Simulation summary

[r²SCAN] LiNbO3-type ZnSnO3 [R3c]: net spin moment = 0.00 μ_B/atom
[r²SCAN] Al2VO4(PO4) [C2, monoclinic]: net spin moment = 0.00 μ_B/atom
[r²SCAN] NaBaPtH3 [P63/mmc, hexagonal]: net spin moment = 0.00 μ_B/atom
[GGA-PBEsol] LiCu2As [Fm-3m, cubic]: net spin moment = 0.00 μ_B/atom
[r²SCAN+rVV10] RbPd2Se3 [P-3m1, trigonal]: net spin moment = 0.00 μ_B/atom
[r²SCAN] Ca12Al14O33 [P1, triclinic]: net spin moment = 0.00 μ_B/atom
[r²SCAN+rVV10] CaZn2Al2 [I4/mmm, tetragonal]: net spin moment = 0.00 μ_B/atom
[r²SCAN] YHg [Pm-3m, cubic]: net spin moment = 0.00 μ_B/atom